Task: estimate the r2SCAN result for tetragonal PbTiO3 (P4mm) (+1% biaxial strain parallel to (001)).
Answer: calculated band gap 2.24 eV

Task: estimate the rev-vdW-DF2 result for 2H-PbI2 (P-3m1) (-1.5% biaxial strain parallel to (0001)).
Answer: energy difference ΔE with respect to the unstrained lattice 1.605 meV atom⁻¹ and direction-averaged in-plane stress σip (positive for tension) -0.417 GPa

Q: What does PBE+D3(BJ) give for Cs2SiSe4 (C2/m)?
A: The E_form is -0.88 eV/atom.

Task: estimate the PBE result for Ta2Nb2VN5 (C2/m) (9 GPa).
Answer: density of electronic states g(E) within roughly 0.2 eV on either side of the Fermi level 0.451 states/eV per atom